ordered AlSb0.5As0.5 [P-4m2], Be(Al), ordered alloy; r2SCAN+rVV10; beryllium Bader net charge at a total defect charge of 0 1.52 e; beryllium Bader net charge at a total defect charge of -1 1.54 e